First-principles data

When gaseous TaCl2Br3 (name: tribromodichlorotantalum) is calculated with ωB97M-V//ωB97X-D3(BJ), the Br 4p contribution to the orbital from which the electron is removed in vertical ionisation is 97 % and the root-mean-square (RMS) radius of the orbital from which the electron is removed in vertical ionization is 2.2 angstrom. We ran transition-state theory on r²SCAN+rVV10 on tetraisopropoxohafnium adsorbed on a full inhibitor layer of acetic acid (bound by AcOH + NH2* → C2H3O2* + NH3; 4.3 per nm²) on amorphous Si3N4 with 4.3 NH2 and 4.3 NH per nm² (1.16 nm² cell) (remark: not checked against measurements; crowded by its periodic images; one patch of a glass that a learned potential made; the slab has a lower form; with estimated vibrations) and found that its decadic logarithm of the molecular desorption rate constant in s⁻¹ at 150 °C is 10.6. We ran ωB97M-V//ωB97X-D3(BJ) on gaseous Te(NH2) (name: amidotellurium) and found that its Te 5p contribution to the orbital from which the electron is removed in vertical ionisation is 98 % and its root-mean-square (RMS) radius of the orbital from which the electron is removed in vertical ionization is 1.6 angstrom. When an O atom (bonded to 2 Ga at 1.86 to 1.98 Å and 1 In at 2.22 Å; 2.5 Å from the defect's centre; 2.4 Å into the amorphous InGa3Zn2O8 from the interface) at an O vacancy (charge +2; 2.5 Å into the amorphous InGa3Zn2O8 from the interface) in a stack of amorphous HfO2 on an amorphous InGa3Zn2O8 substrate is calculated with PBEsol ΔSCF on HSE06 geometries (remark: atoms' shifts narrowly missed their lab check; one small model of the interface; includes a wider rearrangement of the stack), the O 1s core-level shift with respect to the mean binding energy in the interior of a-InGa3Zn2O8 without the defect is 0.03 eV, the initial-state component of the O 1s binding-energy shift, referenced to the average peak position inside the pristine a-InGa3Zn2O8 is 0.18 eV and the final-state contribution to the O 1s core-level shift relative to the mean line inside defect-free amorphous InGa3Zn2O8 is -0.15 eV. When gaseous Ir(CO) (name: carbonyliridium) is calculated with B2GP-PLYP-D3(BJ)//ωB97X-D3(BJ) (remark: not checked against measurements; includes a large, rough spin-orbit shift), the EA (vertical) is 1.33 eV, the EA_ad is 1.48 eV and the vertical electron detachment energy of the anion is 1.52 eV. When w-Zn0.67Mg0.33O with 2.08% Ge and 2.08% compensating vacancies on the cation sublattice (zero pressure, one Zn30Mg16GeO48 SQS) is calculated with r²SCAN+rVV10, the effective coordination number (ECN) of O is 3.9 and the mean bond distance of O to its bonded neighbours is 1.958 angstrom. We ran transition-state theory on RPBE with r²SCAN+rVV10's prefactor on an individual Ru adatom on Cu(111) in the presence of 0.25 ML of coadsorbed I (remark: not checked against measurements; the adatom is metastable, as it's lower once it enters or rearranges the surface; functionals disagree on its spin; the added element's arrangement is assumed; only a scale, as the barrier is under 3 kT) and found that its per-path rate constant for hopping in the lowest-barrier direction at 250 °C is 3.8e+11 s⁻¹ and its per-path rate constant for hopping in the lowest-barrier direction at 400 °C is 6.2e+11 s⁻¹. We ran HSE06 on K2SnBi (space group Pbcm, No. 57) (structure optimized with r2SCAN, axes chosen so that b > a > c) (remark: without dispersion, so weakly bound layers or chains may lie too far apart; this method found a gap on its coarse mesh, which may be false) and found that its ballistic-limit conductance per cross-sectional area, current crossing the (111) plane is 0.117 ×10¹⁵ S/m². We ran r²SCAN on HSE06 geometries on La on Zr's site in HfZrO4 (space group Pc) (polar orthorhombic phase, Hf and Zr in alternate (001) planes, charge +1, spin 1, about C1 symmetry, nucleus: Zr with 7 O at 2.02 to 2.28 Å, 6.76 Å from the atom with the most spin) (remark: a lower, rearranged state exists; the defect's images may have set the spin's place; the isotropic part is numerically unsure by about 3 MHz; the isotropic part lacks core polarization; in a test radical the isotropic part was over 25% off the all-electron value) and found that its ⁹¹Zr isotropic hyperfine coupling constant is 6.49 MHz. We ran r2SCAN on B at the symmetric Σ7 [-111] tilt grain boundary on the (321) plane in bcc W (areal solute density 1/0.94 nm⁻²) (remark: only its sign was checked against measurements) and found that its effect of solute on work of separation, per solute atom, Rice-Wang (positive = cohesion-enhancing, negative = embrittling), ground-state solute site on either fracture surface is 0.77 eV and its segregation-induced change in ideal work of fracture per unit area, solute at its most stable site on either fracture surface is 0.13 J m⁻². We ran PBEsol on r²SCAN geometries on Au on Ta's site in amorphous Ta50N32O18 (mean over sites) (remark: not checked against measurements; a learned potential made the glass; only 2 sites gave a value; sites were chosen for an easy hop of the host's atom) and found that its hopping barrier to a neighbouring vacant Ta site is 2.24 eV. We ran r²SCAN with a full core hole on an O atom (neighbours Ga at 1.83 Å (which has 4 O), Zn at 2.08 Å (4 O), In at 2.18 Å (6 O), In at 2.35 Å (6 O)) in amorphous InGaZnO_x (In/Ga/Zn molar ratio 3/1/2) (defect-free melt-quenched model 2, after rearrangement to a lower-energy configuration, 1 eV broadening, energies calibrated against the measured peak of ZnO) (remark: not checked against measurements; a learned potential made the glass) and found that its O K-edge XANES peak height (absolute cross section, peak 1 of 2) is 1.22 Mb and its absolute height of the 2nd of 2 peaks in the oxygen K-edge absorption spectrum is 0.72 Mb. We ran HSE06 on Al on In's site in bixbyite In2O3 (space group Ia-3) (S6-symmetric In site, charge +2) and found that its distance between Al and its nearest O neighbour is 1.83 angstrom, its distance between Al and its 2nd closest neighboring O atom is 1.85 angstrom, its d(Al–O) for the 3rd nearest O atom is 1.86 angstrom, its distance between Al and its 4th closest O neighbour is 2.00 angstrom, its distance between Al and its 5th closest O neighbour is 2.04 angstrom and its distance between Al and its 6th closest O neighbour is 2.11 angstrom. When V_O + S near the interface of a-SiO2 on a-InGaZnO4 (model 2) (5.7 angstroms inside the SiO2 (amorphous) from interface 1) is calculated with HISS (remark: one site in one model; not checked against measurements), the energy released on binding a free S atom, with the defect in charge state +1 both before and after is 3.74 eV, the energy released on binding a free S atom, with the defect in charge state 0 both before and after is 3.48 eV, the Eb(S) at EF = EV of a-InGaZnO4 (vs. free S atom, Eb > 0 means bound) is 0.38 eV, the energy released on binding a free S atom, with the Fermi level at mid-gap of amorphous InGaZnO4 is 2.82 eV and the detachment energy of sulfur as a free atom when the Fermi level lies at the conduction band edge of amorphous InGaZnO4 is 3.48 eV. We ran r2SCAN on V_N at the peak of the γ-line for 1/2[1-10] shear on the (110) plane in TiN (space group Fm-3m, No. 225) and found that its defect relaxation volume away from the fault, in the bulk-like region is -0.4 Å3. We ran ωB97M-V//ωB97X-D3(BJ) on the gas-phase dissociation GaCl3(py)⁺ → GaCl2(py)⁺ + Cl (py: pyridine) (remark: not checked against measurements) and found that its dissociation energy at 0 K is 0.79 eV. When an α-In2Se3-structured Ga2S3 single layer (at -1% biaxial strain, in a form with sixfold metals and the middle anion centred (AbCaB), on the polar form's lattice) is calculated with r2SCAN (remark: not checked against measurements), the energy relative to the polar phase is 441.80 meV per 5-atom cell. We ran r²SCAN + spin-orbit coupling + Boltzmann transport with a constant mean free path on HfBe2 (space group P6/mmm) (r2SCAN structure) (remark: the same calculation in r2SCAN missed its lab check; the lattice has imaginary phonons at 295 K in one or more functionals) and found that its apparent Hall density at T = 295 K based on the magnitude of the average RH is 4.24 ×10²² cm⁻³ and its μH(295 K) per nm of mean free path is 1.62 cm²/(V s). When gaseous SeI4 (name: selenium tetraiodide) is calculated with ωB97M-V without VV10//ωB97X-D3(BJ), the permanent dipole moment (PDM) is 2.18 D. When a B atom (in B2H5; bonded to 4 H and B) of reacted B2H6 (split into B2H5 (on Ni and Si) and H (on Si)) on bare (010) surface of NiSi (space group Pnma, b < a and b < c) (surface coverage 0.89 nm⁻²) is calculated with RPBE ΔSCF on r²SCAN+rVV10 geometries (remark: not checked against measurements; the thin slab distorts; the surface is metastable, as it has a lower form; other products may be lower), the B 1s core-electron binding energy shift (ΔCEBE) from B attached to 4 H and another B in an isolated B2H6 molecule, with the adsorbate-free slab's work function added is -3.02 eV. We ran DD-RSH-CAM on As in an interstitial position in ordered Ge0.25Si0.75 (space group P-4m2, No. 115) (ordered phase of the alloy) and found that its nearest-neighbour distance dNN of As (neighbour: Si), charge +1 is 2.32 angstrom, its nearest-neighbour distance dNN of As (neighbour: Si), charge 0 is 2.27 angstrom and its nearest-neighbour distance dNN of As (neighbour: Si), charge -1 is 2.26 angstrom. When a Pb-for-Ga substitution in wurtzite GaN (net spin moment: 1 μB for charge 0, 0 μB for charge -1) is calculated with r2SCAN (remark: one charge would lose its carrier to a band; such values missed their lab check), the emission FWHM at 0 K for hole capture in charge state -1 is 0.43 eV. We ran rev-vdW-DF2//r²SCAN+rVV10 on the reaction HF(g) → HF(surface, split or whole) on GaAs(110) (initially clean) + 0.7 HF(ads) per nm² (1.35 nm² supercell) (remark: r2SCAN+rVV10 missed its lab check on metals) and found that its mean ΔE_rxn from zero up to this coverage is -0.76 eV. We ran BEEF-vdW on rescaled rev-vdW-DF2 geometries on the Br_Pd defect 4.5 Å below the Pd(111) surface (remark: the same calculation in rev-vdW-DF2 missed its lab check on pure metals) and found that its E_sub (Br from HBr(g) − ½H2(g), Pd to Pd(s)) is 1.46 eV. When the reaction Ru(tmm)(CO)3 → Ru(tmm)(CO)2* + CO* (Ru(tmm)(CO)3 = tricarbonyl(trimethylenemethane)ruthenium) at a full inhibitor layer of benzotriazole (bound by benzotriazole → C6H5N3*; 1.9 per nm²), less one molecule per cell, on bare Ru(0001) (1.57 nm² cell) is calculated with r²SCAN+rVV10, the shorter reacting Ru-C distance at the transition state is 1.88 angstrom, the longer active Ru-C distance in the transition state is 2.87 angstrom and the reacting Ru–Ru distance in the transition state is 3.02 angstrom. We ran transition-state theory on rev-vdW-DF2//r²SCAN+rVV10 on the reaction AsH3 → AsH2* + H* (opening one of the surface's Si-Si bonds) on 2×1-reconstructed Si(100) with both atoms of each dimer terminated by one Cl apiece (at a gas pressure of 10 Pa, in a 1.18 nm² simulation cell) (remark: this method missed its lab check on sticking probabilities; with estimated vibrations) and found that its log10[k(250 °C)/s⁻¹] for the adsorbed precursor state reacting is -7.5. When a hydroxyl's O at interstitial H (charge +1) in am-InGaZnO4 is calculated with LAK with a full core hole on r²SCAN geometries (remark: such values missed their lab check; a learned potential made the glass; some sites aren't minima in HSE06; some sites include a lasting rearrangement of the glass), the O K-edge XAS centroid (528–548 eV, 1 eV broadening, calibrated to the measured ZnO peak), averaged over the 4 sites bonded to 1 In and 1 Zn is 539.29 eV, the O K-edge XAS centroid (528–548 eV, 1 eV broadening, calibrated to the measured ZnO peak), averaged over the 11 sites bonded to 1 In and 2 Zn is 539.47 eV, the average defect-induced shift in the oxygen K-edge absorption onset over 61 sites, each referenced to the same atom without the defect is 1.96 eV, the shift in the O K-edge onset energy relative to the same atom in the defect-free structure, lowest value among 61 sites is 1.20 eV, the change in onset energy of an atom's O K-edge absorption on introducing the defect, highest of 61 sites is 2.87 eV and the SD (1σ) of the shift in O K-edge XANES onset energy over 61 sites is 0.36 eV. We ran r²SCAN+rVV10 on HexSH adsorbed on amorphous SiO2 with 4.1 Si-CH3 per nm² (undissociated, 0.69 molecules/nm²) (remark: one small patch, and a learned potential made the glass) and found that its net atoms-in-molecules (Bader) charge on the adsorbate is 0.02 e and its vacuum energy level shift on adsorption is 0.17 eV. We ran ωB97M-V/SMD//B3LYP-D4 on aqueous Si(OSiH3)2(OH)-OH (before any attack on the bond shown by the dash) and found that its Wiberg bond order (WBO) of the silicon–oxygen bond to the leaving group is 0.75, its charge of the central Si in Knizia's intrinsic atomic orbital scheme is 1.96 e, its q_IAO(leaving O) is -0.91 e, its HOMO energy level (E_HOMO) is -11.099 eV and its LUMO energy (may be a diffuse state) is 0.637 eV. We ran r²SCAN on r²SCAN+rVV10 geometries on the reaction Si-O + H2 → Si-H + H-O of one molecule with one Si-O bond in non-crystalline SiOCN with 11 atom % H (represented by Si40O40N18C10H14) (one typical bond, r = 1.63 Å, θ(Si–O–Si) = 160°, nearest neighbors of attacked Si: 3 O and 1 C, of leaving O: 2 Si) (remark: the same calculation in r2SCAN+rVV10 missed its lab check on reaction energies; the glass is a bond-switching model) and found that its E(product) − E(empty glass) − E(free molecule) is 2.29 eV. When the gas-phase dissociative electron attachment e⁻ + Sc(SiMe3)Cl2 → Sc(SiMe3)Cl⁻ + Cl is calculated with B2GP-PLYP-D3(BJ)//ωB97X-D3(BJ) (remark: not checked against measurements; a ground state's spin is unsure), the 0 K thermochemical limit for the reaction is 4.24 eV. We ran HSE06 on r²SCAN geometries on an O atom (bonded to 3 In; to 4 In without the defect; 3.07 Å from the defect) at an O vacancy (charge +2; the missing O was bonded to 3 In; nearest metals In at 2.0 Å, In at 2.3 Å, In at 2.7 Å, In at 3.2 Å and In at 3.3 Å) in amorphous InZnO_x (In/Zn = 5/1) (remark: such values missed their lab check; a learned potential made the glass; the sign means little, as η is near 1) and found that its NQCC C_Q for ¹⁷O is -2.18 MHz.